When the reaction O-H* + O-Ti(OEt)3* → (O)2Ti(OEt)2* + EtOH (later ligand exchange; following O-H* + Ti(OEt)4 → O-Ti(OEt)3* + EtOH; the grafted Ti is bonded to one O of the surface) on SiO2 (amorphous, OH coverage 4.1 nm⁻²) (cell area 1.45 nm²) is calculated with transition-state theory on HSE06-D3(BJ)//r2SCAN+rVV10 (remark: r2SCAN+rVV10 missed its lab check on barriers; may be largely strain; one patch of a glass that a learned potential made; the products lie above the transition state), the decimal log of the per-second rate constant for surmounting the reaction barrier at 100 °C is 2.5, the decimal log of the per-second rate constant for surmounting the reaction barrier at 200 °C is 4.5, the decimal log of the per-second rate constant for surmounting the reaction barrier at 300 °C is 5.9 and the decimal log of the per-second rate constant for surmounting the reaction barrier at 400 °C is 6.8.